First-principles data

[r²SCAN] amorphous InGaZnO4 quenched at 270 K/ps, O atom (bonded to 3 In and 1 Ga; 3.64 Å from the defect) at an O vacancy (charge +2; the missing O was bonded to 1 In, 1 Ga and 1 Zn; nearest metals Zn at 2.1 Å, In at 2.5 Å, Ga at 3.0 Å, Ga at 3.1 Å and Ga at 3.5 Å) (remark: such values missed their lab check; a learned potential made the glass): C_Q (e²qQ/h) of ¹⁷O = 2.90 MHz, asymmetry parameter η of the electric field gradient tensor = 0.88